Crystal; Symmetry; System; Method; Remark; Result; expt.
SnTe2; P6_3mc, #186; Al dopant on a Sn site (AlSn), substitution level 1/8; r2SCAN+D3(BJ); -; "lattice constant a 4.138 Å; unit-cell parameter c 12.53 Å; average of the 6 shortest interatomic distances from the doping site 2.829 Å; change in cell volume per atom -2.477 %"; -
CN; Pnnm; Ni substituting for N, 1 in 24; DSH; -; "calculated maximum bandgap in the neighbourhood of the Fermi energy 3.229 eV; calculated E_LUMO − E_HOMO 3.229 eV; total spin magnetic moment of the cell 1 Bohr magnetons; maximum atom-resolved spin moment 0.311 Bohr magnetons"; -
Hf2SnS4Se2; P-3m1, #164; P dopant on a Se site (PSe), substitution level 1/8; r2SCAN+D3(BJ)-ATM; -; substitution energy E_sub 1.85 eV; -
PdAuSb2; P-3m1, #164; (10-10) surface, 14.7 Å thin film; DFT (PBEsol); -; surface energy γ 0.68 J m⁻²; -
Cs2OsCl6; Fm-3m; -; DFT (r2SCAN); -; "lattice constant a 10.28 Å; density 4.087 g/cm^3; average distance from each atom to its closest neighbor 2.635 Å; shortest interatomic distance 2.347 Å"; a = 10.21 Å, density = 4.24 g/cm³ (cubic)
Pt5Sn2; P4/mmm, #123; -; DFT (PBEsol); -; "mean density of states in a window of roughly ±0.4 eV centred on EF 0.271 states/eV per atom; Voigt–Reuss–Hill shear modulus 68.18 GPa; VRH Young's modulus 183.6 GPa; elastic stiffness c11 265.0 GPa; elastic stiffness c12 165.6 GPa; elastic stiffness c13 168.7 GPa"; -
NiTeO4; Imma, #74; (110) surface, 4.3 Å thin film; HISS; not the ground state; net magnetic moment μ 0.33 μB per atom; -
Ca5MnP4; Cm; -; DFT (PBEsol); not the ground state; minimum optical phonon frequency ω_min at the Γ point (imaginary modes negative) 101.0 cm⁻¹; -
Li2H4O2BrI; Pmm2, #25; S dopant on an O site (SO) (site 1 of 2), substitution level 1/8; DFT (PBEsol); -; "lattice constant a 4.356 Å; b-axis lattice constant 6.245 Å; unit-cell parameter c 5.354 Å; average of the 2 shortest interatomic distances from the doping site 1.384 Å; change in cell volume per atom 6.359 %"; -
KTaO3; Pm-3m, #221; Ag dopant on a Ta site (AgTa), 25% Ag-doped; DFT (r2SCAN); -; "lattice constant a 4.003 Å; average of the 6 shortest interatomic distances from the doping site 2.060 Å; change in cell volume per atom 0.981 %"; -
Ge4Si11C; Cm, #8; neutral Ge vacancy (VGe) (site 2 of 4), 32-atom host supercell; MS0; -; mean density of states in a window of roughly ±0.4 eV centred on EF 0.135 states/eV per atom; -
rock-salt RaO; -; -; DFT (r2SCAN); -; "calculated maximum bandgap in the neighbourhood of the Fermi energy 2.250 eV; calculated E_LUMO − E_HOMO 2.250 eV"; -
SrMg2Rh2; P4/mbm, #127; neutral Sr on the Mg site (SrMg), vs. pure elements, 30 atoms/cell; DFT (r2SCAN); -; formation enthalpy 1.28 eV; -
AgSnBi; I4mm; (100) surface, 8.4 Å film; DFT (r2SCAN); -; "average distance from each atom to its closest neighbor 2.916 Å; film thickness (nucleus to nucleus) 6.716 Å; shortest interatomic distance 2.752 Å"; -
β-Cr2N; -; -; optPBE-vdW; -; mean density of states in a window of roughly ±0.2 eV centred on EF 1.041 states/eV per atom; -
Ti4MoCo3; P4/mmm, #123; (110) surface, 4.3 Å thin film; DFT (r2SCAN); doubtful; mean density of states in a window of roughly ±0.2 eV centred on EF 0.940 states/eV per atom; -